First-principles data

Crystal & Symmetry & System & Functional & Remark & Result \\
\hline
In2Pt3CuCe4 & No. 38 & - & MS1 & - & density of states within about 0.2 eV of the Fermi level 1.509 states/eV per atom \\
Fe3Pt2Mn3 & No. 166 & under 4.5 GPa & r²SCAN & not the ground state & net moment 2.56 μB/atom \\
ordered ZrTaSe3.5Te0.5 & No. 6 & - & r2SCAN+D3(BJ) & - & density 6.957 g/cm³; mean distance to the nearest neighbour 2.653 Å; lattice constant a 6.331 Å; lattice constant b 3.646 Å; lattice constant c 12.66 Å; β of the conventional cell 90.05 ° \\
SnHgTl2S4 & No. 5 & with the lattice vectors of Cs2HgSnS4 & DFT-LDA & doubtful & hole mass (harmonic mean over directions) 1.022 m_e \\
PtSnS2Te2 & No. 44 & [010] axis strained uniaxially by -1% & r²SCAN & - & volume 26.5 Å³/atom \\
SrPdSn2 & Pnma & - & PET-OMAD-S (machine-learned potential) & - & bulk modulus 60 GPa \\
Pb2CdBr6 & No. 166 & - & r2SCAN+rVV10 & - & energy of formation -1.22 eV/atom \\
rhombohedral Sb2Te3 & - & +2.4% [11-20]/[1-100] shear strain & optPBE-vdW & - & energy relative to the unstrained cell 1.523 meV/atom; shear stress 0.590 GPa \\
MgSn2O3 & No. 31 & biaxial ε∥ = +2%, (001) plane & MVS & - & hole mass (harmonic mean over directions) 0.545 m_e; median energy of the optical transitions 4.275 eV \\
Pt11Ti5 & No. 99 & with the lattice vectors of Ti5Al11 & r²SCAN & - & density of states within about 0.4 eV of the Fermi level 0.624 states/eV per atom \\
BaSeCl & No. 12 & - & GGA-PBEsol & - & energy of formation -1.96 eV/atom \\
Nb10Ge7 & No. 162 & - & r²SCAN & - & bulk modulus 186 GPa \\
BaNa4As2 & No. 166 & - & HSE & - & lattice constant a 5.000 Å; lattice constant c 26.20 Å; density 3.330 g/cm³; mean distance to the nearest neighbour 3.022 Å; shortest distance from Ba to its first shell of neighbours 3.562 Å; longest distance from Ba to its first shell of neighbours 3.662 Å \\
NiSiP2 & No. 115 & biaxial ε∥ = +1%, (001) plane & DFT-LDA & - & volume 16.3 Å³/atom \\
La2STeH2 & No. 164 & [1-100] axis strained uniaxially by +2% & evGW0@r2SCAN & - & calculated band gap 3.11 eV \\
NiB2O4 & No. 15 & spin spiral, turn angle 90° & GGA-PBEsol & - & mean distance to the nearest neighbour 1.546 Å \\